| Compound | Symmetry | Case | Theory | Remark | Result |
|---|---|---|---|---|---|
| quartz (SiO2) | P3221 | defect pair of carbon substituting for silicon and a potassium interstitial (C_Si–K_i), charge 0, C1 symmetry, atom: the defect's C, with 3 O and 1 K as neighbours | r²SCAN | - | on-site force constant (stiffest axis, with all other atoms held) 51.2 eV/Å²; on-site force constant (middle axis, with all other atoms held) 37.6 eV/Å²; on-site force constant (softest axis, with all other atoms held) 25.0 eV/Å² |
| initially clean amorphous InGaZnO4 after adsorption of 3.4 HBr/nm² | - | 1.16 nm² cell | r²SCAN+rVV10 | a rebuilt layer, which a real surface needn't reach; one patch of a glass that a learned potential made | mean Bader charge before the modification (surface Ga bonded to 1 Br of the added atoms) 1.90 e; mean Bader charge after the modification (surface Ga bonded to 1 Br of the added atoms) 1.80 e; mean length of the intact back bonds to O before the modification (surface Ga bonded to 1 Br of the added atoms) 1.852 Å; mean length of the intact back bonds to O after the modification (surface Ga bonded to 1 Br of the added atoms) 1.852 Å |
| SiH3(NEt2) adsorbed on fluorinated monoclinic HfO2(-111), with 18.3 F per nm² | - | coverage 0.76 per nm², intact | r²SCAN+rVV10 | the surface is metastable, as it has a lower form; a bond of the surface opens | net Bader charge on the adsorbate 0.16 e; vacuum level shift on adsorption -0.67 eV |
| reaction Ru(C6H6)(chd)* → Ru(cyclo[CCHCHCHCHCH])(chd)* + H* on Ru(0001) precovered with 2.5 CN per nm² | - | 1.59 nm² cell, chd: 1,3-cyclohexadiene | harmonic transition-state theory on rev-vdW-DF2 | this method missed its lab check on clean surfaces' barriers; any barrier to entering the layer is left out | log10 of the reaction probability per collision from the gas (300 °C, if the layer doesn't block it) 0.0 |
| Si(001)-(2×1):H surface with SB steps of the nonrebonded type, bare only at the reaction site | - | reaction SiH2Cl* + H* → SiH2* + HCl(g) (elimination from an adsorbed fragment; the group's Cl leaves with the other site's H) at two neighbouring atoms of a step's edge (Si-SiH2Cl and Si-H), 4.73 nm² cell | r²SCAN+rVV10 | the path's product lies well above the lowest | zero-point correction to the reaction energy (to the separated products) -0.09 eV |